DFT results

[DFT (LDA)] 4H-copper: electronic density of states near the Fermi level (within about 0.2 eV) = 0.307 states/eV per atom, mean Fermi speed = 9.805 10⁵ m/s
[DFT-r2SCAN] Ni2Al3 in #164, with the lattice vectors of Pt2Al3: electronic density of states near the Fermi level (within about 0.2 eV) = 0.266 states/eV per atom
[DFT-PBE] WSiC2 in #186, -4.5% strain along the [0001] axis, no transverse cell relaxation: electronic density of states near the Fermi level (within about 0.2 eV) = 0.466 states/eV per atom, ΔE vs. the undeformed cell = 35.86 meV/atom, stress along the uniaxial loading direction (positive for tension) = -22.26 GPa
[DFT-PBE] AuInHf2O6 in #123 (remark: doubtful): electronic density of states near the Fermi level (within about 0.2 eV) = 0.250 states/eV per atom
[DFT-r2SCAN] Ti4NbN5 in #12, under uniaxial strain of +1% in the [100] direction: electronic density of states near the Fermi level (within about 0.2 eV) = 0.422 states/eV per atom
[DFT-PBEsol] hexagonal ε-niobium(III) nitride, starting from the P63/mmc structure: electronic density of states near the Fermi level (within about 0.2 eV) = 0.594 states/eV per atom
[DFT (LDA)] HfTiNO in #160: electronic density of states near the Fermi level (within about 0.2 eV) = 0.420 states/eV per atom, mean Fermi speed = 5.480 10⁵ m/s
[DFT (LDA)] NiAgIn3 in #156, (10-10) biaxial strain, ε∥ = +1%, ε⊥ = 0: electronic density of states near the Fermi level (within about 0.2 eV) = 0.301 states/eV per atom
[DFT-PBE] NbMn2Al in #225: electronic density of states near the Fermi level (within about 0.2 eV) = 0.771 states/eV per atom, mean Fermi speed = 2.249 10⁵ m/s, spin polarisation of the electronic states near the Fermi level = -97.16 %, maximum site-projected spin moment = 1.202 Bohr magnetons, orientationally averaged unscreened plasma frequency = 2.923 eV, ρ × λ (directional average) = 14.49 10⁻¹⁶ Ω m²
[DFT-r2SCAN] TaSiC2 in #160: electronic density of states near the Fermi level (within about 0.2 eV) = 0.367 states/eV per atom, mean Fermi speed = 3.716 10⁵ m/s
[DFT-PBE] TiMoCN in #156, under uniaxial strain of -0.5% in the [1-100] direction: electronic density of states near the Fermi level (within about 0.2 eV) = 0.370 states/eV per atom, ΔE vs. the undeformed cell = 0.397 meV/atom, stress along the uniaxial loading direction (positive for tension) = -2.315 GPa
[PW91] ZrMoSiGe in #25, with the lattice vectors of ZrTiSiGe: electronic density of states near the Fermi level (within about 0.2 eV) = 0.881 states/eV per atom
[DFT-r2SCAN] MnP-type iron monoarsenide, (010) biaxial strain, ε = +1.2% (remark: doubtful): electronic density of states near the Fermi level (within about 0.2 eV) = 0.081 states/eV per atom
[LAK] RuPtNi2Ge4 in #6: electronic density of states near the Fermi level (within about 0.2 eV) = 0.308 states/eV per atom
[rev-vdW-DF2] WReS2Se2 in #187, (0001) biaxial strain, ε = +2.25%: electronic density of states near the Fermi level (within about 0.2 eV) = 0.542 states/eV per atom, ΔE vs. the undeformed cell = 10.06 meV/atom, average in-plane stress (σxx + σyy)/2 (tensile > 0) = 3.482 GPa
[DFT-PBEsol] divanadium pentoxide in #139: electronic density of states near the Fermi level (within about 0.2 eV) = 0.302 states/eV per atom
[WC] CoPtFe2 in #47: electronic density of states near the Fermi level (within about 0.2 eV) = 1.013 states/eV per atom, mean Fermi speed = 3.024 10⁵ m/s, spin polarisation of the electronic states near the Fermi level = -62.05 %, maximum site-projected spin moment = 2.750 Bohr magnetons
[DFT-r2SCAN] MgSiSb2 in #156: electronic density of states near the Fermi level (within about 0.2 eV) = 0.341 states/eV per atom, mean Fermi speed = 3.325 10⁵ m/s
[TPSS] rock-salt ScN in Fm-3m: electronic density of states near the Fermi level (within about 0.2 eV) = 0.019 states/eV per atom
[DFT-PBE] HfNbGe2 in #166: electronic density of states near the Fermi level (within about 0.2 eV) = 0.579 states/eV per atom, mean Fermi speed = 3.916 10⁵ m/s, orientationally averaged unscreened plasma frequency = 3.843 eV, ħω_p,ab = 4.010 eV, intraband plasma frequency ωp (E ∥ c) = 3.486 eV, ρ × λ (directional average) = 15.18 10⁻¹⁶ Ω m²
[DFT-PBE] NbMoS3Se in #156, under uniaxial strain of -1% in the [1-100] direction: electronic density of states near the Fermi level (within about 0.2 eV) = 0.443 states/eV per atom
[DFT-PBE] SnMoO4F2 in #47, under an applied pressure of 4 GPa: electronic density of states near the Fermi level (within about 0.2 eV) = 0.235 states/eV per atom
[DFT-PBEsol] dhcp aluminium in #194, under an applied pressure of 1.5 GPa: electronic density of states near the Fermi level (within about 0.2 eV) = 0.400 states/eV per atom, mean Fermi speed = 12.98 10⁵ m/s
[DFT-r2SCAN] ZrTiN2 in #123: electronic density of states near the Fermi level (within about 0.2 eV) = 0.420 states/eV per atom, mean Fermi speed = 7.234 10⁵ m/s